ScRhPtIn (space group I-4m2) was studied in HSE06, where its density of states within about 0.2 eV of the Fermi level equals 0.223 states/eV per atom and its mean Fermi velocity equals 9.082 10⁵ m/s.
Within vdW-DF-C09, the (101) surface of IrNiSn4 (space group P4/mmm) (7.2 Å film) (remark: doubtful) is found to have a density of states within about 0.2 eV of the Fermi level of 0.400 states/eV per atom.
the Ta₁₂Cr(10-11) surface (space group R-3m) (13.8-Å-thick slab) was studied in r2SCAN, where its density of states within about 0.2 eV of the Fermi level equals 0.928 states/eV per atom.
Within r2SCAN, the SrNi₂Ge(11-20) surface (space group R-3m) (8.2-Å-thick slab) is found to have a density of states within about 0.2 eV of the Fermi level of 0.758 states/eV per atom.
the MoRu₂Ni₂(110) surface (space group I4mm) (7.4-Å-thick slab) was studied in r2SCAN, where its density of states within about 0.2 eV of the Fermi level equals 1.373 states/eV per atom.
Within r²SCAN+rVV10, SrCa₂Al (space group P4mm) is found to have a density of states within about 0.2 eV of the Fermi level of 0.742 states/eV per atom and a mean Fermi velocity of 4.098 10⁵ m/s.
Within r2SCAN, the Ta₂Ge(101) surface (space group I4/mcm) (4.0-Å-thick slab) is found to have a density of states within about 0.2 eV of the Fermi level of 0.725 states/eV per atom.
The (110) surface of Ba2ZnIn (space group Fm-3m) (8.7 Å film) was studied in r²SCAN+SOC, where its density of states within about 0.2 eV of the Fermi level equals 0.929 states/eV per atom.
Within HSE12s, the (110) surface of MnPdGa2 (space group P4/mmm) (3.9 Å film) is found to have a density of states within about 0.2 eV of the Fermi level of 0.350 states/eV per atom, a spin polarisation near the Fermi level of -6.96 % and a largest spin moment on one atom of 4.299 μB.
The (110) surface of Ca2AgIn (space group Fm-3m) (10.5 Å film) was studied in HSE06, where its density of states within about 0.2 eV of the Fermi level equals 0.539 states/eV per atom.
Within HSE06, a (010) slab of SrN (strontium mononitride) (space group C2/m) (9.3-Å-thick slab) is found to have a density of states within about 0.2 eV of the Fermi level of 0.355 states/eV per atom.
Within PBEsol, the SrNi₂P₂(100) surface (space group I4/mmm) (7.8-Å-thick slab) is found to have a density of states within about 0.2 eV of the Fermi level of 0.732 states/eV per atom.
the B2 TiRu(110) surface (12.9-Å-thick slab) was studied in PBEsol, where its density of states within about 0.2 eV of the Fermi level equals 0.620 states/eV per atom.
The (110) surface of Rh5Pt3 (space group P4/mmm) (9.6 Å film) was studied in vdW-DF3-opt1 (remark: doubtful), where its density of states within about 0.2 eV of the Fermi level equals 1.770 states/eV per atom.
Within HSE06, the Zr₂Ti₂N₃(001) surface (space group C2/m) (10.2-Å-thick slab) is found to have a density of states within about 0.2 eV of the Fermi level of 0.298 states/eV per atom.
A (010)-oriented film of Ag₅Cu (t_film ≈ 8 Å, surface ∥ parent {11-20}_hex, Cd replacing the outermost Ag) was studied in PBEsol, where its density of states within about 0.2 eV of the Fermi level equals 0.316 states/eV per atom.